First-principles data

Crystal & Symmetry & System & Functional & Remark & Result & measured \\
\hline
In4N3Sb & Pm & - & HSE06 & - & density of states within about 0.2 eV of the Fermi level 0.095 states/eV per atom & - \\
Li2Ba2SbAs & P-6m2 & - & r2SCAN & - & hole mass (harmonic mean over directions) 0.311 m_e & - \\
KTaP2 & I-42d & - & PBEsol & doubtful & mean electronic relative permittivity 13.39; long-wavelength refractive index (mean over directions) 3.660 & - \\
SiO2 & Pnma & - & r2SCAN & - & density 3.958 g/cm³; mean distance to the nearest neighbour 1.763 Å; lattice constant a 8.669 Å; lattice constant b 2.670 Å; lattice constant c 4.356 Å; mean distance from the Si site to its 6 nearest neighbours 1.782 Å & SiO2 (phase not stated): density = 2.65 g/cm³ (crystalline) \\
TaMo5 & Cmmm & - & WC & - & density of states within about 0.2 eV of the Fermi level 0.511 states/eV per atom & - \\
Ca2Ag2SeTeF2 & P4mm & at the lattice parameters of Sr2Ag2SeTeF2 & HSE06 & - & computed smallest direct gap 1.528 eV & - \\
delafossite ScCuO2 & R-3m & -1.2% uniaxial strain parallel to [0001] & r2SCAN & without LO-TO splitting & highest zone-center phonon frequency 717 cm-1 & - \\
wurtzite ZnS & - & uniaxial [1-100] strain of -4.5%, laterally clamped & HSE06 & - & computed smallest direct gap 3.476 eV & unstrained ZnS (2H, P63mc): band gap = 3.91 eV (2 K, gap at Gamma) \\
LiBeP & P4/nmm & -0.75% uniaxial strain parallel to [001] & LDA (VWN) & - & mean electron effective mass 0.32 m_e & - \\
Mn3ZnN antiperovskite & - & - & r²SCAN+SOC & - & net magnetic moment 2.06 μB/atom & - \\
RhPd2In3 & P4/mmm & - & HSE06 & - & volume 17.1 Å³/atom & - \\
Hf2Ti2O & P4/mmm & +1% uniaxial strain along [110] & r2SCAN & - & density of states within about 0.2 eV of the Fermi level 0.706 states/eV per atom; energy relative to the unstrained cell 1.063 meV/atom; uniaxial stress, positive in tension 2.233 GPa & - \\